{"compound": "A-type lanthanum oxide", "system": "Co at the La position (Co_{La})", "method": "r2SCAN with HSE06 band edges", "remark": "less sure for a partly filled d or f shell; r2SCAN misplaces the host's 4f levels; the host's gap may be too narrow; this method missed its lab check", "transition level ε(-/2-) measured from the VBM [eV]": 3.86, "transition level ε(-/2-) measured down from the CBM [eV]": 1.42, "transition level ε(2-/3-) measured from the VBM [eV]": 4.82, "transition level ε(2-/3-) measured down from the CBM [eV]": 0.46}
{"compound": "ordered GeSe0.75S0.25", "space_group": "P-1", "system": "Na at the Ge position (Na_{Ge}), ordered alloy, Wyckoff position 2i with 1 S and 2 Se neighbors at an average distance of 2.53 Å", "method": "r2SCAN+rVV10 with HSE06 band edges + a hydrogenic model with r2SCAN's band mass", "remark": "this method missed its lab check", "acceptor ionization energy (0/-) [eV]": 0.04, "transition level ε(0/-) measured down from the CBM [eV]": 1.41}